Computed values

We ran r2SCAN+rVV10 on In-substituted wurtzite AlN (33.3% cation-site substitution) ((0001) film, -2% biaxial strain, one Al₃₂In₁₆N₄₈ SQS) (remark: this method missed its lab check) and found that its thickness-mode electromechanical coupling coefficient kt² is 2.9 %.

We ran one-shot HSE06 on r2SCAN+rVV10 orbitals and geometries on a freestanding (110)-oriented tetragonal HfO₂ (P42/nmc) thin film with a thickness of 6 cation layers (top and bottom surfaces each with 2 HF added per 26 Å², Miller indices of the 3.6 × 3.6 × 5.2 Å cell) (remark: not checked against measurements; it may have no barrier to the lower form; sensitive to the arrangement of H; only metastable; the k-mesh can miss a band edge) and found that its average ionization potential of the two surfaces is 8.22 eV, its mean electron affinity of the two faces is 1.69 eV and its calculated band gap (counting any surface states) is 6.5 eV.

When the reaction CH3* → CH2* + H* on Si-terminated ZrSi2(021) (axes c < a < b) is calculated with harmonic transition-state theory on r2SCAN+rVV10//rev-vdW-DF2 (remark: the same calculation in rev-vdW-DF2 missed its lab check on barriers), the log10(k_f/s⁻¹) at 200 °C is 2.0, the log10(k_f/s⁻¹) at 300 °C is 3.8, the log10(k_f/s⁻¹) at 400 °C is 5.2 and the log10 k_b (s⁻¹ per site, unit coverages) at 300 °C is 5.7.

We ran HSE06 on r2SCAN+rVV10 geometries on Mg in place of Al paired with Hf in place of Al at the 180° domain wall on (10-10) in wurtzite AlN (the zigzag inversion boundary IDB*, charge 0, defect at (0.333, 0.667, 0) and (-0.333, 0.333, -0.5) of the non-polar parent's cell, one defect per 93 Å² of wall, wall moving held flat) (remark: not checked against measurements) and found that its E_a for domain-wall motion past the defect (overall, easy direction) is 3.123 eV, its overall energy barrier for the domain wall to pass the defect, harder direction is 3.219 eV and its barrier to domain-wall motion in the defect-free reference, same wall area is 3.071 eV.

When CH₃C(CH₃)C(CH₃)CH₃* → CH₃C(CH₂)C(CH₃)CH₃* + H* on Ru(10-15) is calculated with rev-vdW-DF2, the length of the breaking C-H bond in the transition state is 1.40 Å, the abs(ν_imag) at the TS, rigid slab is 684 cm-1, the net adsorbate charge at the transition state from Bader analysis is -0.22 e and the zero-point energy correction to the forward activation energy is -0.09 eV.

When the gas-phase dissociative electron attachment e⁻ + SnEt2 → SnEt + C2H5⁻ is calculated with B2GP-PLYP-D3(BJ)//ωB97X-D3(BJ) (remark: not checked against measurements), the thermochemical threshold at 0 K is 2.47 eV.

When the reaction Ru(tmm)(CO)3 → Ru(tmm)(CO)2* + CO (Ru(tmm)(CO)3 = tricarbonyl(trimethylenemethane)ruthenium) at a full inhibitor layer of 3-hexyne (bound by hexyne + H* → C6H11*; 2.8 per nm²) on Cu₂O(100) with 5.6 bridging OH per 100 Å² (model for the native oxide on copper) (surface cell area 1.43 nm²) is calculated with r2SCAN+rVV10 (remark: an unconfirmed saddle), the Bader atomic charge of the O atom taking part in the reaction, at the transition state is -1.17 e, the Bader atomic charge of the Ru atom taking part in the reaction, at the transition state is 0.84 e and the Bader atomic charge of the C atom taking part in the reaction, at the transition state is 1.02 e.

When phosphorus at the oxygen position in alpha-Al₂O₃ (space group No. 167) (N↑ − N↓ equivalent to 0 μB at q = +3 and 1 μB at q = +2, higher-lying local minimum at q = +3) is calculated with HSE06 + one-dimensional multiphonon theory (remark: it has rearranged away from the named sites; one charge is never the lowest (negative U); the repulsion is overstated; such values missed their lab check badly, and real capture can be far faster), the σ_p(T = 300 K) for direct multiphonon capture of a hole at a defect of charge +2 is 9.8e-22 cm², the σ_p(T = 150 K) for direct multiphonon capture of a hole at a defect of charge +2 is 1.9e-23 cm², the σ_p(T = 450 K) for direct multiphonon capture of a hole at a defect of charge +2 is 7.6e-21 cm², the direct multiphonon rate coefficient for hole capture at T = 300 K into the defect with initial charge q = +2 is 7.8e-15 cm³/s and the thermal activation energy of σ_p near 300 K, hole capture by the defect in charge state +2 is 0.14 eV.

We ran PBEsol on wurtzite Zn₀.₆₇Mg₀.₃₃O doped with Y (12.5% of cation sites), charge-compensated by cation vacancies (6.25% of cation sites) (zero stress, single Zn₂₃Mg₁₆Y₆O₄₈ SQS, monodomain state) (remark: not checked against measurements) and found that its stiffness tensor element c11 is 147 GPa, its stiffness tensor element c12 is 92 GPa, its stiffness tensor element c13 is 79 GPa, its stiffness tensor element c33 is 137 GPa and its stiffness tensor element c44 is 37 GPa.

When SiHOH* → SiOH* + H* on Mo(321) is calculated with r2SCAN+rVV10//rev-vdW-DF2 (remark: the same calculation in rev-vdW-DF2 missed its lab check), the activation energy (E_a) relative to the adsorbed reactant state is 0.02 eV.

When an oxygen-site vacancy in rutile TiO₂ (charge +2, atom: O with 3 Ti at 1.78 to 1.98 Å, 4.0 Å from the defect) is calculated with r2SCAN, the ground-state q_Bader(O) is -1.14 e and the Δq_Bader(O) relative to the pristine bulk is 0.03 e.

We ran rev-vdW-DF2//r2SCAN+rVV10 on the reaction O-H* + HfCl4 → O-HfCl3* + HCl on native oxide of molybdenum, modeled as amorphous MoO₃ with 4.1 OH per nm² (surface cell area 1.46 nm²) (remark: r2SCAN+rVV10 missed its lab check on barriers; one patch of a glass that a learned potential made) and found that its reaction barrier from the adsorbed state is 0.36 eV and its TS energy relative to separated reactants is -0.49 eV.